Q: What does r2SCAN give for Mg₂CuZn₃(10-11) (P6₃/mmc)?
A: The surface energy is 1.18 J/m².

Q: What does r2SCAN give for Nb₄Mn₃Fe(321) (Im-3m)?
A: The surface energy is 2.64 J/m².

Task: estimate the r2SCAN+rVV10 result for Ga₂SiTe(101) (I-42d).
Answer: surface energy 0.85 J/m²

Q: What does r2SCAN give for the (10-10) surface of Zr2Fe3Ni (P63/mmc)?
A: The surface energy is 2.21 J/m².